Computed values

Crystal	Space group	System	Method	Remark	Result
Al₂SSe	-	2D sheet	HSE06	-	electron affinity χ 3.79 eV
BaSr3F4Cl4	I4mm	-	SevenNet-l3i5+D3(BJ) (machine-learned potential)	-	formation energy from the elements -3.42 eV atom⁻¹
HfS₅SeSn₂	Cm	-	PET-OMAD-S+D3(BJ) (machine-learned potential)	-	bulk modulus B 44 GPa
BGaP₂	P3m1	-	PBE+D3(BJ)	-	computed direct gap Eg,dir 0.927 eV
InN₂Sc	Pmm2	-	PBEsol	-	formation energy from the elements -0.93 eV atom⁻¹
AlO₂Rb	Pna2₁	(010) surface plane, 8.0 Å slab	PBE	-	average distance from each atom to its closest neighbor 2.006 Å; vertical distance between the film's topmost and bottommost nuclei 7.044 Å; minimum nearest-neighbour distance 1.682 Å
orthorhombic NiGe	Pnma	(100) surface, 8.0 Å film	LDA	-	E_vac − EF 4.65 eV
CNTi₂	P4/mmm	B_C defect, 1/8 substitution	PBEsol	-	a 3.012 Å; length of lattice vector c 4.251 Å; average distance from the dopant site to its 6 nearest neighbors 2.157 Å; change in cell volume per atom 0.651 %
HfN₂Zr	P6̄m2	(112̄0) surface plane, 4.7 Å slab	PBEsol	-	E_vac − EF 3.72 eV
C₂HfSi	R3m	(112̄0) surface plane, 11.5 Å slab	HSE06@PBE	-	electron affinity χ 2.81 eV
MgZn2Se3	P3m1	neutral Zn-on-Mg antisite, 24-atom cell	HSE06	-	computed largest energy gap near the Fermi level 2.564 eV; computed HOMO-LUMO gap 2.564 eV
CsCrCl3	C2/m	(100) surface, 18.6 Å film	r2SCAN	not the ground state	electron affinity χ 2.75 eV
In5AlGa2Te8	C2	-	r2SCAN	-	density 5.751 g/cm³; average distance from each atom to its closest neighbor 2.776 Å; a 12.00 Å; lattice parameter b 7.040 Å; length of lattice vector c 12.04 Å; angle β between the conventional lattice vectors a and c 90.10 degrees
Al2AsSb	R3m	(11-20) surface, 6.3 Å film	PBEsol	-	valence band maximum below the vacuum level 5.10 eV
cubic In₂S₄Zn	-	neutral Zn_In defect, 28-atom host supercell, chemical potentials taken from the elemental phases	PBE	-	formation enthalpy 1.29 eV
Cd₂SSe	R3m	-	LDA	-	computed largest energy gap near the Fermi level 0.338 eV; computed HOMO-LUMO gap 0.338 eV